amorphous hydrogenated carbon (a-C:H) containing 36 at.% hydrogen (C96H54 model), one triplet O2 molecule, at the limiting aperture of a single model cell, centered 1.8 Å from the closest atom of the undeformed glass, with a nearest contact of 1.86 Å from diffusant O to network H; transition-state theory on r2SCAN+rVV10 (remark: not checked against measurements; the glass is a bond-switching model; the search can miss sites where the gas takes an electron or reacts; may hold only below about 10^5 Pa; another electronic state may be lower; a lower path may be missing; uncertain by an order of magnitude or more; a real film may be far more permeable); log10 P at 25 °C for that cell (dilute-gas permeability P in mol/(m·s·Pa)) -29.6
bond-switch-generated a-SiO2 of normal density, one H2 molecule, at the limiting aperture of a single model cell, centered 2.53 Å from the closest atom of the undeformed glass, with a nearest contact of 2.58 Å from diffusant H to network O; transition-state theory on r2SCAN+rVV10 (remark: this method missed its lab check on average over such films; the glass is a bond-switching model; uncertain by an order of magnitude or more; this model of silica is too open, and so too permeable); log10 P at 25 °C for that cell (dilute-gas permeability P in mol/(m·s·Pa)) -14.0; log10 P at 200 °C for that cell (dilute-gas permeability P in mol/(m·s·Pa)) -13.3; log10 P at 400 °C for that cell (dilute-gas permeability P in mol/(m·s·Pa)) -12.9; log10 P at 900 °C for that cell (dilute-gas permeability P in mol/(m·s·Pa)) -12.3
amorphous SiOCN network in which 11% of the atoms are hydrogen (simulation cell Si40O40N18C10H14), one Kr atom; transition-state theory on rev-vdW-DF2 on r2SCAN+rVV10 geometries (remark: not checked against measurements; the glass is a bond-switching model; may hold only below about 10^4 Pa; uncertain by an order of magnitude or more; a real film may be far more permeable); 5-cell median of log₁₀ permeability at 25 °C in the dilute limit, with permeability in mol·m/(m²·s·Pa) -42.6
amorphous Si36O75H6 cell representing SiO2 with one OH per six silicon atoms, one HF molecule, bottleneck of one cell, ring = 9 Si + 9 O, d(bottleneck center–nearest atom) = 2.63 Å in the unperturbed host, guest–host d_min = 1.72 Å for H···O; transition-state theory on r2SCAN+rVV10 (remark: not checked against measurements; the glass is a bond-switching model; a lower path may be missing; uncertain by an order of magnitude or more; a real film may be far more permeable); log10 P at 200 °C for that cell (dilute-gas permeability P in mol/(m·s·Pa)) -12.1; log10 P at 400 °C for that cell (dilute-gas permeability P in mol/(m·s·Pa)) -12.8
amorphous porous organosilicate (SiCOH) with a 2:3 molar ratio of methyl groups to silicon (Si27C18O45H54 structural model), one CO2 molecule, at the limiting aperture of a single model cell, centered 2.39 Å from the closest atom of the undeformed glass, with a nearest contact of 2.54 Å from diffusant O to network H; transition-state theory on r2SCAN+rVV10 (remark: not checked against measurements; the glass is a bond-switching model; the gas only turns or shifts at the saddle; a lower path may be missing; the top is approximate, as no saddle converged; uncertain by an order of magnitude or more; a real film may be far more permeable); log10 P at 200 °C for that cell (dilute-gas permeability P in mol/(m·s·Pa)) -12.3; log10 P at 400 °C for that cell (dilute-gas permeability P in mol/(m·s·Pa)) -12.6
phosphosilicate glass with one P to eight Si (modelled as Si32P4O74), one HCl molecule, at one cell's bottleneck, in a ring of 8 Si and 8 O atoms, centred 1.66 Å from the nearest atom of the undisturbed glass, closest contact H to O 1.91 Å; transition-state theory on r2SCAN+rVV10 (remark: not checked against measurements; the glass is a bond-switching model; for the intact gas, which may also react with the glass; uncertain by an order of magnitude or more; a real film may be far more permeable); log10 P at 200 °C for that cell (dilute-gas permeability P in mol/(m·s·Pa)) -30.4; log10 P at 400 °C for that cell (dilute-gas permeability P in mol/(m·s·Pa)) -25.9; log10 P at 900 °C for that cell (dilute-gas permeability P in mol/(m·s·Pa)) -21.2
OSG network (SiCOH) of composition Si32C16O48H32 whose bridging units are 25% CH2, one NO molecule, bottleneck of one cell, ring = 7 Si + 7 O, d(bottleneck center–nearest atom) = 2.4 Å in the unperturbed host, guest–host d_min = 2.57 Å for N···O; transition-state theory on r2SCAN+rVV10 (remark: not checked against measurements; the glass is a bond-switching model; the search can miss sites where the gas takes an electron or reacts; uncertain by an order of magnitude or more; a real film may be far more permeable); log10 P at 25 °C for that cell (dilute-gas permeability P in mol/(m·s·Pa)) -19.6; log10 P at 200 °C for that cell (dilute-gas permeability P in mol/(m·s·Pa)) -18.0; log10 P at 400 °C for that cell (dilute-gas permeability P in mol/(m·s·Pa)) -17.1
amorphous Si-O-C network in which 9% of the atoms are C and none are H (model stoichiometry Si42C10O64), one NO molecule, at the bottleneck of one simulation cell, within a ring of 10 Si, 1 C and 9 O, centered 2.35 Å from the nearest atom of the unperturbed glass, shortest contact N···O 2.46 Å; transition-state theory on r2SCAN+rVV10 (remark: not checked against measurements; the glass is a bond-switching model; the search can miss sites where the gas takes an electron or reacts; uncertain by an order of magnitude or more; a real film may be far more permeable); log10 P at 25 °C for that cell (dilute-gas permeability P in mol/(m·s·Pa)) -20.8; log10 P at 200 °C for that cell (dilute-gas permeability P in mol/(m·s·Pa)) -18.8; log10 P at 400 °C for that cell (dilute-gas permeability P in mol/(m·s·Pa)) -17.7; log10 P at 900 °C for that cell (dilute-gas permeability P in mol/(m·s·Pa)) -16.5
methylated silica glass (SiCOH) with three Si atoms per methyl group (simulation cell Si30C10O55H30), one triplet O2 molecule; transition-state theory on PBE0-D3(BJ) on r2SCAN+rVV10 geometries (remark: not checked against measurements; the glass is a bond-switching model; the search can miss sites where the gas takes an electron or reacts; uncertain by an order of magnitude or more; a real film may be far more permeable; in some cells what the saddle joins is unconfirmed, or the top is approximate, as no saddle converged); 5-cell median of log₁₀ permeability at 25 °C in the dilute limit, with permeability in mol·m/(m²·s·Pa) -22.7; 5-cell median of log₁₀ permeability at 200 °C in the dilute limit, with permeability in mol·m/(m²·s·Pa) -19.6; 5-cell median of log₁₀ permeability at 400 °C in the dilute limit, with permeability in mol·m/(m²·s·Pa) -18.0